DFT results

an O vacancy in amorphous In-Ga oxide (In:Ga = 1:5), mean over samples
functional: HISS + transition-state theory with r2SCAN prefactors
remark: a learned potential made the glass; not checked against measurements
lg(D / cm² s⁻¹) at 100 °C, Fermi level at E$_C$, with trapping at charge 0: -32.4
lg(D / cm² s⁻¹) at 200 °C, Fermi level at E$_C$, with trapping at charge 0: -25.7
lg(D / cm² s⁻¹) at 300 °C, Fermi level at E$_C$, with trapping at charge 0: -21.3
lg(D / cm² s⁻¹) at 400 °C, Fermi level at E$_C$, with trapping at charge 0: -18.3

low-density amorphous InGaZnO$_4$ (4.75 g/cm³) with an O vacancy, model 6 (168 atoms/cell)
functional: HSE06 + transition-state theory with r2SCAN prefactors
remark: a learned potential made the glass; not checked against measurements
common logarithm of the defect's diffusion coefficient in cm² s⁻¹, charge state +2, 100 °C: -24.6
common logarithm of the defect's diffusion coefficient in cm² s⁻¹, charge state +2, 200 °C: -19.5
common logarithm of the defect's diffusion coefficient in cm² s⁻¹, charge state +2, 300 °C: -16.1
common logarithm of the defect's diffusion coefficient in cm² s⁻¹, charge state +2, 400 °C: -13.7

oxygen vacancy (V_O) in amorphous indium zinc oxide with In:Zn = 1:2, averaged over samples
functional: HSE06 (relaxed in HSE06) + transition-state theory with r2SCAN prefactors
remark: a learned potential made the glass; not checked against measurements
lg(D / cm² s⁻¹) at 100 °C, Fermi level at E$_C$, with trapping at charge 0: -17.4
lg(D / cm² s⁻¹) at 200 °C, Fermi level at E$_C$, with trapping at charge 0: -14.0
lg(D / cm² s⁻¹) at 300 °C, Fermi level at E$_C$, with trapping at charge 0: -11.9
lg(D / cm² s⁻¹) at 400 °C, Fermi level at E$_C$, with trapping at charge 0: -10.3

V_O defect in amorphous In-Ga-Zn oxide, In/Ga/Zn = 10/1/1, model 7 (177 atoms/cell)
functional: r2SCAN + transition-state theory
remark: a learned potential made the glass; not checked against measurements; the highest saddle's energy is only estimated; corrected for the glass's own relaxation
common logarithm of the defect's diffusion coefficient in cm² s⁻¹, charge state +2, 100 °C: -17.8
common logarithm of the defect's diffusion coefficient in cm² s⁻¹, charge state +2, 200 °C: -14.5
common logarithm of the defect's diffusion coefficient in cm² s⁻¹, charge state +2, 300 °C: -12.4
common logarithm of the defect's diffusion coefficient in cm² s⁻¹, charge state +2, 400 °C: -10.9

an O vacancy in amorphous In-Ga oxide (In:Ga = 1:2), 180-atom sample no. 8
functional: r2SCAN + transition-state theory
remark: a learned potential made the glass; not checked against measurements; corrected for the glass's own relaxation; a lower path may be missing
common logarithm of the defect's diffusion coefficient in cm² s⁻¹, charge state +2, 100 °C: -26.8
common logarithm of the defect's diffusion coefficient in cm² s⁻¹, charge state +2, 200 °C: -21.1
common logarithm of the defect's diffusion coefficient in cm² s⁻¹, charge state +2, 300 °C: -17.3
common logarithm of the defect's diffusion coefficient in cm² s⁻¹, charge state +2, 400 °C: -14.8

an O vacancy in amorphous In-Ga-Zn oxide (In:Ga:Zn = 5:1:6), 162-atom sample no. 3
functional: DD-PBE0 + transition-state theory with r2SCAN prefactors
remark: a learned potential made the glass; not checked against measurements; the highest saddle's energy is only estimated; corrected for the glass's own relaxation
common logarithm of the defect's diffusion coefficient in cm² s⁻¹, charge state +2, 100 °C: -22.3
common logarithm of the defect's diffusion coefficient in cm² s⁻¹, charge state +2, 200 °C: -18.2
common logarithm of the defect's diffusion coefficient in cm² s⁻¹, charge state +2, 300 °C: -15.5
common logarithm of the defect's diffusion coefficient in cm² s⁻¹, charge state +2, 400 °C: -13.6

amorphous gallium zinc oxide (Ga:Zn = 5:1 in atomic ratio) with interstitial hydrogen, model 4 (174 atoms/cell)
functional: DD-PBE0 + transition-state theory with r2SCAN prefactors
remark: a learned potential made the glass; the activation energy is too high, to judge by measurements
lg(D / cm² s⁻¹) at 100 °C, Fermi level at E$_C$, with trapping at charge -1: -28.5
lg(D / cm² s⁻¹) at 200 °C, Fermi level at E$_C$, with trapping at charge -1: -22.7
lg(D / cm² s⁻¹) at 300 °C, Fermi level at E$_C$, with trapping at charge -1: -18.9
lg(D / cm² s⁻¹) at 400 °C, Fermi level at E$_C$, with trapping at charge -1: -16.2

hydrogen interstitial (H_i) in a-In-Ga-Zn-O with In:Ga:Zn = 1:4:1, model 1 (174 atoms/cell)
functional: HISS + transition-state theory with r2SCAN prefactors
remark: a learned potential made the glass; the activation energy is too high, to judge by measurements
common logarithm of the defect's diffusion coefficient in cm² s⁻¹, charge state +1, 100 °C: -19.8
common logarithm of the defect's diffusion coefficient in cm² s⁻¹, charge state +1, 200 °C: -15.7
common logarithm of the defect's diffusion coefficient in cm² s⁻¹, charge state +1, 300 °C: -13.1
common logarithm of the defect's diffusion coefficient in cm² s⁻¹, charge state +1, 400 °C: -11.4

hydrogen interstitial (H_i) in a-In-Ga-Zn-O with In:Ga:Zn = 1:1:2, averaged over samples
functional: HSE06 + transition-state theory with r2SCAN prefactors
remark: a learned potential made the glass; the activation energy is too high, to judge by measurements
common logarithm of the defect's diffusion coefficient in cm² s⁻¹, charge state +1, 100 °C: -17.9
common logarithm of the defect's diffusion coefficient in cm² s⁻¹, charge state +1, 200 °C: -14.4
common logarithm of the defect's diffusion coefficient in cm² s⁻¹, charge state +1, 300 °C: -12.2
common logarithm of the defect's diffusion coefficient in cm² s⁻¹, charge state +1, 400 °C: -10.7

interstitial H in amorphous In-Ga-Zn oxide (In:Ga:Zn = 2:3:1), 174-atom sample no. 8
functional: r2SCAN + transition-state theory
remark: a learned potential made the glass; the activation energy is too high, to judge by measurements
common logarithm of the defect's diffusion coefficient in cm² s⁻¹, charge state +1, 100 °C: -17.7
common logarithm of the defect's diffusion coefficient in cm² s⁻¹, charge state +1, 200 °C: -14.3
common logarithm of the defect's diffusion coefficient in cm² s⁻¹, charge state +1, 300 °C: -12.2
common logarithm of the defect's diffusion coefficient in cm² s⁻¹, charge state +1, 400 °C: -10.6

an O vacancy in amorphous In-Ga oxide (In:Ga = 3:1), 180-atom sample no. 3
functional: DD-PBE0 + transition-state theory with r2SCAN prefactors
remark: a learned potential made the glass; not checked against measurements
lg(D / cm² s⁻¹) at 200 °C, Fermi level at E$_C$, with trapping at charge 0: -14.9
lg(D / cm² s⁻¹) at 300 °C, Fermi level at E$_C$, with trapping at charge 0: -12.5

hydrogen interstitial (H_i) in a-In-Ga-Zn-O with In:Ga:Zn = 2:2:1, model 3 (168 atoms/cell)
functional: HISS + transition-state theory with r2SCAN prefactors
remark: a learned potential made the glass; the activation energy is too high, to judge by measurements
lg(D / cm² s⁻¹) at 300 °C, Fermi level at E$_C$, with trapping at charge -1: -13.2
lg(D / cm² s⁻¹) at 400 °C, Fermi level at E$_C$, with trapping at charge -1: -11.5

an O vacancy in amorphous In-Ga-Zn oxide (In:Ga:Zn = 1:2:1), 171-atom sample no. 5
functional: DD-PBE0 + transition-state theory with r2SCAN prefactors
remark: a learned potential made the glass; not checked against measurements; corrected for the glass's own relaxation
lg(D / cm² s⁻¹) at 100 °C, Fermi level at E$_C$, with trapping at charge 0: -41.8
lg(D / cm² s⁻¹) at 200 °C, Fermi level at E$_C$, with trapping at charge 0: -33.0
lg(D / cm² s⁻¹) at 300 °C, Fermi level at E$_C$, with trapping at charge 0: -27.3
lg(D / cm² s⁻¹) at 400 °C, Fermi level at E$_C$, with trapping at charge 0: -23.3

V_O defect in amorphous In-Ga-Zn oxide, In/Ga/Zn = 2/1/3, model 4 (162 atoms/cell)
functional: r2SCAN + transition-state theory
remark: a learned potential made the glass; not checked against measurements; corrected for the glass's own relaxation
common logarithm of the defect's diffusion coefficient in cm² s⁻¹, charge state +2, 100 °C: -20.3
common logarithm of the defect's diffusion coefficient in cm² s⁻¹, charge state +2, 200 °C: -16.1
common logarithm of the defect's diffusion coefficient in cm² s⁻¹, charge state +2, 300 °C: -13.4
common logarithm of the defect's diffusion coefficient in cm² s⁻¹, charge state +2, 400 °C: -11.6

amorphous indium gallium oxide (In:Ga = 1:1 in atomic ratio) with interstitial hydrogen, model 4 (180 atoms/cell)
functional: DD-PBE0 + transition-state theory with r2SCAN prefactors
remark: a learned potential made the glass; the activation energy is too high, to judge by measurements
common logarithm of the defect's diffusion coefficient in cm² s⁻¹, charge state +1, 100 °C: -19.0
common logarithm of the defect's diffusion coefficient in cm² s⁻¹, charge state +1, 200 °C: -15.2
common logarithm of the defect's diffusion coefficient in cm² s⁻¹, charge state +1, 300 °C: -12.7
common logarithm of the defect's diffusion coefficient in cm² s⁻¹, charge state +1, 400 °C: -11.0

interstitial H in amorphous Ga-Zn oxide (Ga:Zn = 1:2), 156-atom sample no. 1
functional: HSE06 + transition-state theory with r2SCAN prefactors
remark: a learned potential made the glass; the activation energy is too high, to judge by measurements
common logarithm of the defect's diffusion coefficient in cm² s⁻¹, charge state +1, 100 °C: -18.0
common logarithm of the defect's diffusion coefficient in cm² s⁻¹, charge state +1, 200 °C: -14.6
common logarithm of the defect's diffusion coefficient in cm² s⁻¹, charge state +1, 300 °C: -12.4
common logarithm of the defect's diffusion coefficient in cm² s⁻¹, charge state +1, 400 °C: -10.9

V_O defect in amorphous In-Ga-Zn oxide, In/Ga/Zn = 4/1/1, model 4 (174 atoms/cell)
functional: DD-PBE0 + transition-state theory with r2SCAN prefactors
remark: a learned potential made the glass; not checked against measurements; corrected for the glass's own relaxation
common logarithm of the defect's diffusion coefficient in cm² s⁻¹, charge state +2, 100 °C: -21.4
common logarithm of the defect's diffusion coefficient in cm² s⁻¹, charge state +2, 200 °C: -16.9
common logarithm of the defect's diffusion coefficient in cm² s⁻¹, charge state +2, 300 °C: -14.0
common logarithm of the defect's diffusion coefficient in cm² s⁻¹, charge state +2, 400 °C: -11.9

V_O defect in amorphous In-Ga-Zn oxide, In/Ga/Zn = 1/3/6, model 6 (154 atoms/cell)
functional: HSE06 (relaxed in HSE06) + transition-state theory with r2SCAN prefactors
remark: a learned potential made the glass; not checked against measurements; corrected for the glass's own relaxation
lg(D / cm² s⁻¹) at 100 °C, Fermi level at E$_C$, with trapping at charge 0: -22.3
lg(D / cm² s⁻¹) at 200 °C, Fermi level at E$_C$, with trapping at charge 0: -18.2
lg(D / cm² s⁻¹) at 300 °C, Fermi level at E$_C$, with trapping at charge 0: -15.6
lg(D / cm² s⁻¹) at 400 °C, Fermi level at E$_C$, with trapping at charge 0: -13.7

interstitial H in amorphous In-Zn oxide (In:Zn = 2:1), 168-atom sample no. 1
functional: r2SCAN + transition-state theory
remark: a learned potential made the glass; the activation energy is too high, to judge by measurements
common logarithm of the defect's diffusion coefficient in cm² s⁻¹, charge state +1, 100 °C: -16.9
common logarithm of the defect's diffusion coefficient in cm² s⁻¹, charge state +1, 200 °C: -13.5
common logarithm of the defect's diffusion coefficient in cm² s⁻¹, charge state +1, 300 °C: -11.4
common logarithm of the defect's diffusion coefficient in cm² s⁻¹, charge state +1, 400 °C: -9.9

O-vacancy defect in amorphous Ga$_2$O$_3$, model 7 (180 atoms/cell)
functional: HISS + transition-state theory with r2SCAN prefactors
remark: a learned potential made the glass; not checked against measurements; corrected for the glass's own relaxation
common logarithm of the defect's diffusion coefficient in cm² s⁻¹, charge state +2, 100 °C: -27.8
common logarithm of the defect's diffusion coefficient in cm² s⁻¹, charge state +2, 200 °C: -22.1
common logarithm of the defect's diffusion coefficient in cm² s⁻¹, charge state +2, 300 °C: -18.3
common logarithm of the defect's diffusion coefficient in cm² s⁻¹, charge state +2, 400 °C: -15.6

an O vacancy in amorphous In-Ga-Zn oxide (In:Ga:Zn = 1:3:2), 168-atom sample no. 6
functional: DD-PBE0 + transition-state theory with r2SCAN prefactors
remark: a learned potential made the glass; not checked against measurements
lg(D / cm² s⁻¹) at 100 °C, Fermi level at E$_C$, with trapping at charge 0: -41.5
lg(D / cm² s⁻¹) at 200 °C, Fermi level at E$_C$, with trapping at charge 0: -33.2
lg(D / cm² s⁻¹) at 300 °C, Fermi level at E$_C$, with trapping at charge 0: -27.8
lg(D / cm² s⁻¹) at 400 °C, Fermi level at E$_C$, with trapping at charge 0: -23.9

V_O defect in amorphous In-Ga-Zn oxide, In/Ga/Zn = 4/2/3, model 2 (168 atoms/cell)
functional: r2SCAN + transition-state theory
remark: a learned potential made the glass; not checked against measurements
lg(D / cm² s⁻¹) at 100 °C, Fermi level at E$_C$, with trapping at charge 0: -15.1
lg(D / cm² s⁻¹) at 200 °C, Fermi level at E$_C$, with trapping at charge 0: -12.1
lg(D / cm² s⁻¹) at 300 °C, Fermi level at E$_C$, with trapping at charge 0: -10.2
lg(D / cm² s⁻¹) at 400 °C, Fermi level at E$_C$, with trapping at charge 0: -8.9

oxygen vacancy (V_O) in amorphous indium zinc oxide with In:Zn = 1:1, model 2 (162 atoms/cell)
functional: r2SCAN + transition-state theory
remark: a learned potential made the glass; not checked against measurements
common logarithm of the defect's diffusion coefficient in cm² s⁻¹, charge state +2, 100 °C: -20.3
common logarithm of the defect's diffusion coefficient in cm² s⁻¹, charge state +2, 200 °C: -16.5
common logarithm of the defect's diffusion coefficient in cm² s⁻¹, charge state +2, 300 °C: -14.1
common logarithm of the defect's diffusion coefficient in cm² s⁻¹, charge state +2, 400 °C: -12.4

amorphous indium gallium oxide (In:Ga = 2:1 in atomic ratio) with interstitial hydrogen, model 1 (180 atoms/cell)
functional: r2SCAN + transition-state theory
remark: a learned potential made the glass; the activation energy is too high, to judge by measurements
common logarithm of the defect's diffusion coefficient in cm² s⁻¹, charge state +1, 100 °C: -19.5
common logarithm of the defect's diffusion coefficient in cm² s⁻¹, charge state +1, 200 °C: -15.7
common logarithm of the defect's diffusion coefficient in cm² s⁻¹, charge state +1, 300 °C: -13.1
common logarithm of the defect's diffusion coefficient in cm² s⁻¹, charge state +1, 400 °C: -11.3